Calculations on the aqueous-phase Si–N bond cleavage of Si(SiH3)3–NHSiH3 (Si-rich nitride cluster) by HF2⁻ ion (3 further explicit waters, etchant at 1 mol/L, associative path) with PBE0-D3(BJ)/SMD//B3LYP-D4 (remark: this method missed its lab check) yield a relative Gibbs energy of the pre-reactive complex (25 °C, separated reactants as zero) of 27.5 kJ mol⁻¹, a G_rel of the Si–F bond-forming, H-transfer transition state TS1 (25 °C, zero at separated reactants) of 55.1 kJ mol⁻¹, a ΔGIM relative to the sum of the isolated reactants (adduct intermediate, T = 25 °C) of 14.3 kJ mol⁻¹ and a ΔG of the product complex vs. separated reactants (25 °C) of 2.9 kJ mol⁻¹.

Calculations on polar orthorhombic (Pca21) ZrO2 with Y on 12.5% of the cation sites and compensating vacancies on 3.12% of the O sites ((001) film at 0% biaxial strain, one quasi-random Zr28Y4O62 cell) with r²SCAN+rVV10 (remark: not checked against measurements; a more distorted form of the stress-free polar phase is lower) yield a tr(ε^S)/3 (static, relative) of 25.7, a clamped out-of-plane dielectric constant of the film (static) of 31.2, a mean optical dielectric constant of 4.85, a κ along the long axis a (static, fixed strain) of 20.6, a κ along b (static, fixed strain) of 25.2 and an εcc(0) at fixed strain, c being the polar axis of 31.2.

With HISS, we obtain for H_i at the Si3N4/Al0.25Ga0.75N interface for both polarities of Al0.25Ga0.75N (5.7 Å into the amorphous Si3N4 from interface 2, the N face, (000-1), of Al0.25Ga0.75N against Si3N4, bonded to 1 N at charge +1, bonded to 1 Si at charge -1) (remark: one site in one model; a metastable level in HSE06; its rebonding leaves an atom further out short of a bond; the defect moves or rebonds away from this site; the H stays a proton, with its electrons on the stack's own atoms; its depth differs with its charge; the same calculation in HSE06 missed its lab check) a (0/-1) charge transition level above the VBM of Al0.25Ga0.75N of 0.93 eV.

With HSE06 on r²SCAN geometries, we obtain for a Zn atom (bonded to 4 O; 3.73 Å from the defect) at an O vacancy holding two H (charge 0; as two H on metals; the missing O was bonded to 4 In; nearest metals In at 2.1 Å, In at 2.3 Å, In at 2.4 Å, In at 2.8 Å and Zn at 3.7 Å) in a-In-Zn-O (cation ratio In:Zn = 2:1) (remark: such values missed their lab check; a learned potential made the glass) a ⁶⁷Zn quadrupole coupling C_Q (eQV_zz/h) of 26.2 MHz.

Calculations on an F atom (in F4Ta; bonded to Ta; one of 2 alike) of reacted TaF5 (split into F4Ta (on Hf and O) and F (on Hf)) on clean (-111) face of HfO2 in the monoclinic phase (coverage 0.76 per nm²) with r²SCAN ΔSCF on r²SCAN+rVV10 geometries (remark: its lab check passed, but had no case like this; other products may be lower) yield a F 1s core ionization energy (relative to the vacuum level of the surface with no adsorbate, calibrated using one experimental peak) of 689.99 eV.

With LAK on r²SCAN geometries, we obtain for an In atom (bonded to 6 O; 3.76 Å from the defect) at an O vacancy holding one H (charge -1; as H on metal; the missing O was bonded to 2 In and 2 Zn; nearest metals Zn at 1.8 Å, Zn at 2.0 Å, In at 2.1 Å, In at 2.6 Å and Zn at 3.8 Å) in amorphous InGaZnO4 (a-InGaZnO4) (remark: such values missed their lab check, which had only other elements; a learned potential made the glass; it may ionize in a larger cell; metals trap two of the electrons, and in HSE06 such forms are almost never as stable as charge +1) a QCC C_Q for In-115 of 165 MHz.

With HSE06-D3(BJ)//r²SCAN+rVV10, we obtain for the etch step (*Si)2(*SiH)SiBr + Br2(g) → (*Si)2SiBr2 + *SiHBr (Br2 breaking the Si-Si dimer bond) on silicon (100) surface in the 2×1 reconstruction with one hydrogen atom at each end of every dimer (1.18 nm² cell) (remark: not checked against measurements; the molecule's second half may instead land elsewhere or escape) a reaction energy from separated reactants to product of -2.54 eV.

With transition-state theory on r²SCAN+rVV10, we obtain for the etch step *Ga + *NH2 + HF(g) + NH3(g) → *Ga-F + NH3(g) + NH3(g) (HF turning NH2 into NH3, with NH3 as the proton's relay) on GaN(0001) with every outermost Ga singly capped (NH2:NH3 = 3:1) (1.05 nm² cell) (remark: not checked against measurements; the polar slab has an unscreened field) a log10 of the rate coefficient in s⁻¹ for crossing the activation barrier from an intermediate, 25 °C of -8.6, a log10 of the rate coefficient in s⁻¹ for crossing the activation barrier from an intermediate, 250 °C of 0.8 and a log10 of the rate coefficient in s⁻¹ for crossing the activation barrier from an intermediate, 600 °C of 5.7.